We ran r2SCAN on Cs3RbV2O7 in C2/m and found that its mean Bader charge (Cs) is 0.87 e, its mean Bader charge (Rb) is 0.88 e, its mean Bader charge (V) is 2.21 e and its mean Bader charge (O) is -1.13 e. We ran r2SCAN on LaRh4Ge6 in I-42m and found that its mean Bader charge (La) is 1.60 e, its mean Bader charge (Rh) is -0.65 e and its mean Bader charge (Ge) is 0.16 e. When NbNi12Sn3 in P4/mmm is calculated with r2SCAN, the mean Bader charge (Nb) is 1.29 e, the mean Bader charge (Ni) is -0.25 e and the mean Bader charge (Sn) is 0.55 e. We ran r2SCAN on LiSbF4 in P213 and found that its mean Bader charge (Li) is 0.91 e, its mean Bader charge (Sb) is 2.25 e and its mean Bader charge (F) is -0.79 e. We ran r2SCAN on LaGaSi2 in P-3m1 and found that its mean Bader charge (La) is 1.42 e, its mean Bader charge (Ga) is 0.20 e and its mean Bader charge (Si) is -0.81 e. When CaCO3 in P-1 is calculated with r2SCAN, the mean Bader charge (Ca) is 1.67 e, the mean Bader charge (C) is 2.37 e and the mean Bader charge (O) is -1.35 e. When K3LaTe2O9 in P63/mmc is calculated with r2SCAN, the mean Bader charge (K) is 0.87 e, the mean Bader charge (La) is 2.24 e, the mean Bader charge (Te) is 3.37 e and the mean Bader charge (O) is -1.29 e. When K3ErV2O8 in P-3m1 is calculated with r2SCAN, the mean Bader charge (K) is 0.87 e, the mean Bader charge (Er) is 2.24 e, the mean Bader charge (V) is 2.24 e and the mean Bader charge (O) is -1.17 e. When SrWO2N in P1 is calculated with r2SCAN, the mean Bader charge (Sr) is 1.61 e, the mean Bader charge (W) is 2.57 e, the mean Bader charge (O) is -1.33 e and the mean Bader charge (N) is -1.51 e. We ran r2SCAN on K2PdF5 in P4/mmm and found that its mean Bader charge (K) is 0.92 e, its mean Bader charge (Pd) is 1.55 e and its mean Bader charge (F) is -0.68 e. When Ba2B2O5 in P21/c is calculated with r2SCAN, the mean Bader charge (Ba) is 1.64 e, the mean Bader charge (B) is 2.40 e and the mean Bader charge (O) is -1.61 e. When Ca2SnO4 in Pccn is calculated with r2SCAN, the mean Bader charge (Ca) is 1.59 e, the mean Bader charge (Sn) is 2.55 e and the mean Bader charge (O) is -1.43 e. We ran r2SCAN+U on CaAg2NiF6 in Pmmn and found that its mean Bader charge (Ag) is 0.79 e, its mean Bader charge (Ca) is 1.67 e, its mean Bader charge (Ni) is 1.49 e and its mean Bader charge (F) is -0.79 e. When LaScSb in I4/mmm is calculated with r2SCAN+rVV10, the mean Bader charge (La) is 1.19 e, the mean Bader charge (Sc) is 0.86 e and the mean Bader charge (Sb) is -2.05 e. When WMoNiB2 in Imm2 is calculated with r2SCAN, the mean Bader charge (W) is 0.91 e, the mean Bader charge (Mo) is 0.85 e, the mean Bader charge (Ni) is -0.28 e and the mean Bader charge (B) is -0.74 e. We ran r2SCAN on CaPdF6 in R-3 and found that its mean Bader charge (Ca) is 1.72 e, its mean Bader charge (Pd) is 1.94 e and its mean Bader charge (F) is -0.61 e. We ran r2SCAN+rVV10 on C10H8Cl2N2OSV in P-1 and found that its mean Bader charge (Cl) is -0.67 e. We ran r2SCAN+rVV10 on CuSe2O5 in C2/c and found that its mean Bader charge (Cu) is 1.26 e, its mean Bader charge (Se) is 2.12 e and its mean Bader charge (O) is -1.10 e. When Cm2Sn2O7 in Fd-3m is calculated with r2SCAN, the mean Bader charge (Cm) is 2.16 e, the mean Bader charge (Sn) is 2.57 e and the mean Bader charge (O) is -1.35 e. We ran r2SCAN on Y2CuAg in Amm2 and found that its mean Bader charge (Y) is 1.55 e, its mean Bader charge (Cu) is -1.45 e and its mean Bader charge (Ag) is -1.64 e. We ran r2SCAN on PdCuAs6 in C2/m and found that its mean Bader charge (Pd) is -0.10 e, its mean Bader charge (Cu) is 0.28 e and its mean Bader charge (As) is -0.03 e. We ran r2SCAN on IrPd in Pmmn and found that its mean Bader charge (Ir) is 0.00 e and its mean Bader charge (Pd) is 0.00 e. When Ca6MgAg in I4/mmm is calculated with r2SCAN, the mean Bader charge (Ca) is 0.66 e, the mean Bader charge (Mg) is -1.91 e and the mean Bader charge (Ag) is -2.07 e. We ran r2SCAN on Li2MgHfS4 in I-4m2 and found that its mean Bader charge (Li) is 0.90 e, its mean Bader charge (Mg) is 1.71 e, its mean Bader charge (Hf) is 2.30 e and its mean Bader charge (S) is -1.45 e. When La3Ge in Pnma is calculated with r2SCAN, the mean Bader charge (La) is 0.66 e and the mean Bader charge (Ge) is -1.98 e. When Pd4BiSb in C2/m is calculated with r2SCAN, the mean Bader charge (Pd) is -0.26 e, the mean Bader charge (Bi) is 0.54 e and the mean Bader charge (Sb) is 0.50 e. We ran r2SCAN on Ti3NbIn2C2 in P3m1 and found that its mean Bader charge (Ti) is 1.48 e, its mean Bader charge (Nb) is 1.16 e, its mean Bader charge (In) is -0.74 e and its mean Bader charge (C) is -2.06 e. We ran r2SCAN on Ca3Ce2UN6 in C2/m and found that its mean Bader charge (Ca) is 1.46 e, its mean Bader charge (Ce) is 1.91 e, its mean Bader charge (U) is 2.31 e and its mean Bader charge (N) is -1.75 e. We ran r2SCAN on SnNb6S8 in P-3 and found that its mean Bader charge (Sn) is 0.78 e, its mean Bader charge (Nb) is 1.37 e and its mean Bader charge (S) is -1.12 e. When Ag3MnBr6Cl2 in C2/m is calculated with r2SCAN+U+rVV10, the mean Bader charge (Ag) is 0.72 e, the mean Bader charge (Mn) is 1.36 e, the mean Bader charge (Br) is -0.41 e and the mean Bader charge (Cl) is -0.51 e. We ran r2SCAN+rVV10 on C26H34Cl4NOPPd in P1 and found that its mean Bader charge (Cl) is -0.41 e. When Y8RuIn2 in C2/m is calculated with r2SCAN, the mean Bader charge (Y) is 1.10 e, the mean Bader charge (Ru) is -3.66 e and the mean Bader charge (In) is -2.59 e.